Computed values

DFT-PBEsol gives tin at the arsenic position (SnAs) in Ru₄AsP (space group No. 99) (1 in 4) a substitution energy of 1.0 eV.
MACE-MPA-0 (machine-learned potential) gives phosphorus at the carbon position (PC) in TaNbCN (space group No. 156) (1 in 9) a substitution energy of 1.2 eV.
DFT-r2SCAN predicts that germanium at the silicon position (GeSi) (site 4 of 5) in Co₄NiSi₁₀ (space group No. 12) (1 in 30) has a substitution energy of 0.7 eV.
MACE-MPA-0 (machine-learned potential) predicts that Al substituting for In in Sc3InN4 (space group I4/mmm) (1 in 4) has a substitution energy of -2.4 eV.